mTASK predicts that KAlSe2 (space group #140) has a CBM effective mass of 0.44 mₑ.
TPSS predicts that LiIrS2 (space group P63/mmc) has a CBM effective mass of 0.41 mₑ.
r²SCAN gives La3Tl3Se2STe3 (space group #8) (remark: doubtful) a CBM effective mass of 1.39 mₑ.
rVV10 predicts that CuC2NH2I (space group P-1) (remark: doubtful) has a CBM effective mass of 1.84 mₑ.
r²SCAN predicts that Zn2SnSiAs4 (space group I-42m) (remark: doubtful) has a CBM effective mass of 0.15 mₑ.
GFN1-xTB (tight binding) gives BeAg2Br4 (space group I-42m) a CBM effective mass of 0.58 mₑ.
optB88-vdW gives Pb2BO3Br (space group P321) a CBM effective mass of 0.91 mₑ.
PBEsol+D3 gives Cs2GeCl5Br (space group #107) a CBM effective mass of 0.46 mₑ.